Simulation summary

At the r2SCAN level, CaNi2Ga2 (P4/nmm, tetragonal) shows a Ca-site Vzz of 0.60 ×10²¹ V/m², a calcium electric field gradient (EFG) asymmetry parameter of 0.00, a magnitude of CQ(Ca) of 0.592 MHz and a highest NQR transition frequency for Ca of 0.127 MHz.

According to r2SCAN+rVV10, CsSmCdSe3 (Cmcm, orthorhombic) (remark: 4f levels left out) has a calculated V(∂Eg^dir/∂V) of -0.79 eV and a bulk modulus (K) of 24.8 GPa.

According to r2SCAN, MnFe3Ir12 (P4/mmm, tetragonal) has a Mn 3d partial density of states at the Fermi level per eV per Mn atom of 0.45, a Fe 3d partial density of states at the Fermi level per eV per Fe atom of 0.42 and an Ir 5d partial density of states at the Fermi level per eV per Ir atom of 0.81.

According to r2SCAN, TiVRh (Cmmm, orthorhombic) has an average QTAIM charge of Ti of 1.29 e, an average QTAIM charge of V of 0.31 e and an average QTAIM charge of Rh of -1.60 e.